First-principles data

MgBeO2 (space group I-42d) by r²SCAN+rVV10 → magnetization M 0.0 μB/atom
PtSiS (space group P2_13), temperature: 900, bands: hse06, carriers: holes, doping: 19 by phonons at Γ and the response to a field (r²SCAN+rVV10) → relative permittivity ε_r (static, AMSET input) 18.3, effective PO phonon energy ħω_PO 47 meV
Sr2CaPbSe4 (110) (space group P4/mmm) by r²SCAN+rVV10 → surface energy per unit area 0.7 J/m2
(H3O)NO3 (space group Pna2_1) by HSE06 → theoretical electronic band gap 5.9 eV
Na2O2 (space group P6_3/mmc) by HSE06 → theoretical electronic band gap 3.8 eV
InGaS2 (space group Pnma) by r²SCAN+rVV10 → formation energy per atom -0.7 eV atom⁻¹
La3AgIn2Se8 (space group Cmc21) by r²SCAN → magnetization M 0.0 μB/atom
BaNiO3-type BaZrSe3 (11-20) by r²SCAN+rVV10 → surface energy per unit area 0.4 J/m2
Rb2MgMnF6 (space group Fm-3m) by r²SCAN+U (remark: the magnetic order is undecided) → magnetization M 0.0 μB/atom
AgTaO3 (space group R-3c), gap: HSE06, wavelength: 193, period: 100, width: 30, height: 150 by an index that was given by hand (remark: with an index that was given by hand) → wire-grid PER at 193 nm 48.5 dB, TM transmittance of the wire-grid polarizer at 193 nm 28 %, Re(ñ) of the film at 193 nm 2.23, film extinction coefficient at 193 nm 1.13
Rb2Mn3Te4 (space group Ibam) by HSE06 → theoretical E_g (direct) 2.82 eV
ScHfIr2BiTe (space group I-4) by r²SCAN → magnetization M 0.0 μB/atom